Calculated properties

Within r²SCAN, orthorhombic YKP2O7 [Cmcm] is found to have a volume per atom of 15 Å³/atom.